Simulation summary

* TaO2 (P21/c): r2SCAN+rVV10 G-modulus 94 GPa, Young's modulus E 252 GPa
* monoclinic Al1 O12 Re4 (P21/c): r2SCAN meta-GGA G-modulus 98.5 GPa, Young's modulus E 247 GPa
* Ni2N (P4/mmm): r2SCAN meta-GGA G-modulus 85 GPa, Young's modulus E 229 GPa
* P2S7 (P-1): r2SCAN+rVV10 G-modulus 9 GPa, Young's modulus E 22 GPa
* tetragonal Al4 La1 (I4/mmm): r2SCAN meta-GGA G-modulus 30 GPa, Young's modulus E 80 GPa
* orthorhombic B1 Co1 Nb1 (Pnma): r2SCAN meta-GGA G-modulus 160 GPa, Young's modulus E 401 GPa
* orthorhombic F3 Mn1 (P212121): r2SCAN+U+rVV10 G-modulus 25 GPa, Young's modulus E 60 GPa
* cubic Li2 Ni1 Sn1 (F-43m): r2SCAN meta-GGA G-modulus 41 GPa, Young's modulus E 102 GPa
* monoclinic Mn3CH (C2): r2SCAN meta-GGA G-modulus 82 GPa, Young's modulus E 202 GPa
* trigonal As1 In1 Sn1 (P-3m1): r2SCAN+rVV10 G-modulus 25 GPa, Young's modulus E 64 GPa
* Li2Fe2Ru2O9 (P3c1): r2SCAN meta-GGA G-modulus 88 GPa, Young's modulus E 224 GPa
* delafossite CuGaO2: r2SCAN meta-GGA G-modulus 66 GPa, Young's modulus E 177 GPa
* rhombohedral C2 Mo1 V1 (R-3m): r2SCAN meta-GGA G-modulus 219 GPa, Young's modulus E 536 GPa
* Cd2NiO2(OH)2 (R-3m): r2SCAN meta-GGA G-modulus 36 GPa, Young's modulus E 93 GPa
* ThSi (Cmcm): r2SCAN meta-GGA G-modulus 31 GPa, Young's modulus E 84 GPa
* hexagonal C3 Nb2 Ta1 (P63/mmc): r2SCAN meta-GGA G-modulus 214 GPa, Young's modulus E 525 GPa
* TaNiB (Pnma): DFT (PBEsol) G-modulus 184 GPa, Young's modulus E 456 GPa
* tetragonal Al6 Mo1 Ti1 (P4/mmm): r2SCAN meta-GGA G-modulus 105.9 GPa, Young's modulus E 251 GPa
* orthorhombic Cl1 P1 Si3 (Pmn21): r2SCAN+rVV10 G-modulus 17 GPa, Young's modulus E 43 GPa
* La2CuIn (Fm-3m): DFT (PBEsol) G-modulus 11 GPa, Young's modulus E 32 GPa
* triclinic C1 F5 N1 (P1): r2SCAN+D4 G-modulus 3 GPa, Young's modulus E 7 GPa
* orthorhombic Cu3 Fe1 O6 (Ibca): r2SCAN+U G-modulus 64 GPa, Young's modulus E 170 GPa
* hexagonal Mn3 Ni2 Th1 (P6/mmm): r2SCAN meta-GGA G-modulus 49 GPa, Young's modulus E 128 GPa
* Zr2CoN (Cmcm): r2SCAN meta-GGA G-modulus 45 GPa, Young's modulus E 124 GPa
* orthorhombic O6 Pt1 Sc2 Zr1 (Cmmm): r2SCAN meta-GGA G-modulus 79 GPa, Young's modulus E 211 GPa
* MgSn3Te4 (Pm-3m): r2SCAN+rVV10 G-modulus 31 GPa, Young's modulus E 77 GPa
* CrN (P-6m2): r2SCAN meta-GGA G-modulus 192.3 GPa, Young's modulus E 451 GPa; vs experiment: CrN (B1-NaCl, Fm-3m): Young's modulus = 400 GPa
* monoclinic Ge1 Mn4 Se2 (C2/m): r2SCAN meta-GGA G-modulus 17 GPa, Young's modulus E 42 GPa
* orthorhombic Mo1 N6 W2 (Cmcm): r2SCAN meta-GGA G-modulus 232 GPa, Young's modulus E 575 GPa
* cubic Co16 Fe1 Mn7 Si8 (Fm-3m): r2SCAN meta-GGA G-modulus 127 GPa, Young's modulus E 323 GPa
* rhombohedral Bi2 Sb2 Se3 (R-3m): r2SCAN+D4 G-modulus 19 GPa, Young's modulus E 49 GPa
* tetragonal Al1 B4 Y1 (P4/mmm): r2SCAN meta-GGA G-modulus 120 GPa, Young's modulus E 291 GPa